{"compound": "ScGaAlN3", "space_group": "P3m1", "system": "+1.5% biaxial strain in the (0001) plane", "method": "rSCAN", "calculated E_g [eV]": 1.73}
{"compound": "HfZrSnSe6", "space_group": "P312", "system": "-0.5% biaxial strain in the (0001) plane", "method": "HSE06+D3(BJ)", "calculated E_g [eV]": 0.33}
{"compound": "Ca3Li2Zn2P4", "space_group": "P-3m1", "method": "r²SCAN", "calculated E_g [eV]": 1.01}
{"compound": "GaAl7N8", "space_group": "Cmmm", "method": "PBEsol", "calculated E_g [eV]": 3.38}
{"compound": "VWSe3Te", "space_group": "P3m1", "system": "on the lattice of NbWSe3Te", "method": "PBEsol+DMFT", "calculated E_g [eV]": 0.00}
{"compound": "defect chalcopyrite CdIn2Te4", "space_group": "I-4", "method": "MN15-L", "calculated E_g [eV]": 1.25, "experiment": "band gap 1.15 eV (293 K, indirect, unpolarized, optical absorption)"}
{"compound": "CaPN", "space_group": "P2_1/m", "system": "constrained to the CaAsN lattice", "method": "HSE06", "calculated E_g [eV]": 0.00}
{"compound": "2H-tungsten diselenide", "system": "+3% shear deformation between [11-20] and [0001]", "method": "HSE06+D3(BJ)", "calculated E_g [eV]": 1.49, "experiment": "WSe2 (P63/mmc): band gap 1.2 eV (n-type)"}
{"compound": "W3Ga", "space_group": "Pm-3n", "method": "HSE12", "calculated E_g [eV]": 0.00}
{"compound": "TeCl3", "space_group": "Cm", "method": "DSH", "calculated E_g [eV]": 4.84}
{"compound": "wurtzite GaN", "space_group": "P63mc", "system": "+2.25% shear strain between [1-100] and [11-20]", "method": "HSE06", "calculated E_g [eV]": 3.14, "experiment": "unstrained GaN (wurtzite, P63mc): band gap 3.44 eV (300 K)"}
{"compound": "NbVO5", "space_group": "Pmn2_1", "system": "+0.8% biaxial strain parallel to (001)", "method": "DSH", "calculated E_g [eV]": 4.39}
{"compound": "BeZnGe2As4", "space_group": "I-4", "system": "-0.5% [110] uniaxial strain", "method": "MN12-SX", "calculated E_g [eV]": 0.98}
{"compound": "Zn2Ni3As", "space_group": "R-3m", "method": "PBEsol+DMFT", "calculated E_g [eV]": 0.00}
{"compound": "Pb4Cd2Se5Te", "space_group": "P-3m1", "method": "DSH", "calculated E_g [eV]": 0.70}
{"compound": "ZrPtPd2", "space_group": "P4/mmm", "method": "WC", "calculated E_g [eV]": 0.00}